Task: estimate the r2SCAN ΔSCF on r2SCAN+rVV10 geometries result for a surface Zn atom (bonded to 4 O; 1.3 Å below the adsorbate-free surface's top heavy atom; one of 2 alike) beside the adsorbed product of the step O-H* + ZnMe2 → O-ZnMe* + CH4 on hydroxylated wurtzite ZnO(0001) with a bridging OH density of 5.6 × 10¹⁴ cm⁻² (adsorbate coverage of 0.92 per nm²) (remark: its lab check passed, but had no case like this; the slab has an unscreened polarization field; the slab's own field lowers the top's lines by roughly 0.2 eV against the substrate's; its calibration, in a metal, may not carry over; the product may have lower forms).
Answer: Zn 2p3/2 core ionization energy (relative to the vacuum level of the surface with no adsorbate, calibrated using one experimental peak) 1024.43 eV